DFT results

Hf6NbZn5 (Immm) by r2SCAN meta-GGA -> electrons per atom (filled shells, Hf 5d) 3.4, band centre from the Fermi level (filled shells, Hf 5d) -1.72 eV, electrons per atom (filled shells, Nb 4d) 4.7, band centre from the Fermi level (filled shells, Nb 4d) -1.20 eV, electrons per atom (filled shells, Zn 3d) 9.9, band centre from the Fermi level (filled shells, Zn 3d) -7.14 eV
tetragonal CaGe<sub>2</sub>Zn<sub>6</sub> (P4/mmm) by r2SCAN meta-GGA -> electrons per atom (filled shells, Zn 3d) 10, band centre from the Fermi level (filled shells, Zn 3d) -8.09 eV, electrons per atom (filled shells, Ge 4s) 1.7, band centre from the Fermi level (filled shells, Ge 4s) -8.97 eV, electrons per atom (filled shells, Ge 4p) 3.9, band centre from the Fermi level (filled shells, Ge 4p) -3.44 eV